r2SCAN meta-GGA run on Pb2CdSnTe4 (1 1 0) (space group P4mm, #99), d_slab = 12.6 Å finished: mean distance to the closest neighbouring atom = 2.994 Å, distance between the top and bottom atomic planes of the slab = 9.907 Å, smallest interatomic separation = 2.882 Å
HSE06+D3 run on NbSe2Cl2 (space group P-1) finished: computed band gap = 1.97 eV
r2SCAN meta-GGA run on Sc2ZrNiCu2AlGa2 (space group Amm2) (remark: doubtful) finished: arithmetic mean of the Voigt and Reuss shear moduli = 51.73 GPa, Hill Young's modulus EH = 135.6 GPa, isotropic Poisson ratio (VRH) = 0.311, aggregate compressional wave velocity VP = 5.544 km/s, polycrystalline transverse sound velocity = 2.905 km/s, ΘD (elastic) = 383.5 K
DFT (PBEsol) run on CaScSe2 (space group P4/nmm, #129) finished: density of states within about 0.2 eV of the Fermi energy = 0.345 states/eV per atom, arithmetic mean of the Voigt and Reuss shear moduli = 41.85 GPa, Hill Young's modulus EH = 104.0 GPa, elastic tensor component C11 = 123.0 GPa, elastic tensor component C12 = 65.87 GPa, elastic tensor component C13 = 18.28 GPa
r2SCAN meta-GGA run on AuCu2GeTe4 (space group I-42m), S substituting for Te, 1 in 16 finished: lattice parameter along the a axis = 6.021 Å, cell length c = 11.85 Å, average distance from the dopant site to its 4 nearest neighbors = 2.348 Å, volume change per atom = -2.127 %
DFT (PBEsol) run on Sc3CoIn3Ge2 (space group P31m), As substituting for Ge, 1 in 6 finished: substitution energy E_sub = -0.09 eV
PET-OMat-S (machine-learned potential) run on CuAl2AsSe2 (space group F222, #22) finished: arithmetic mean of the Voigt and Reuss shear moduli = 31.83 GPa, Hill Young's modulus EH = 82.11 GPa, isotropic Poisson ratio (VRH) = 0.290, aggregate compressional wave velocity VP = 5.008 km/s, polycrystalline transverse sound velocity = 2.725 km/s, ΘD (elastic) = 320.0 K
DFT (PBEsol) run on Ba2MgF6, (100) surface slab, around 8 Å in thickness, indices relative to the ordered structure's axes, outermost F exchanged for H finished: computed band gap = 3.40 eV
rVV10 run on TaWS2Se2 (space group Cm), sheet, 2 layers (remark: doubtful) finished: vacuum work function = 5.88 eV
HSE12s run on W4Mo4Cr (1 0 0) (space group Fmmm, #69), d_slab = 8.8 Å (remark: doubtful: it includes the strain energy of another functional's geometry) finished: surface energy per unit area = 3.59 J/m^2
DFT (PBEsol) run on CdSn4Se5 (1 1 0) (space group I4/mmm, #139), d_slab = 11.8 Å (remark: doubtful) finished: vacuum work function = 3.97 eV
DFT (PBEsol) run on ThFe2Ge2 (space group I4/mmm, #139), In-for-Ge substitution (In_Ge), 1 in every 10 substituted finished: substitution energy E_sub = 2.05 eV
MACE-MPA-0 (machine-learned potential) run on HfPt2Cu (space group Pmmn, #59) finished: formation enthalpy = -0.88 eV per atom
r2SCAN meta-GGA run on alpha-cristobalite germanium dioxide (0 0 1) (space group P41212, #92), d_slab = 5.4 Å finished: CBM depth below vacuum = 5.65 eV
r2SCAN meta-GGA run on Zr3Nb2TaGe4 (space group P2/m, #10) finished: volume = 17.9 Å^3/atom
DFT (PBEsol) run on SrPdSi3 (1 0 0) (space group I4mm, #107), d_slab = 10.7 Å finished: vacuum work function = 3.77 eV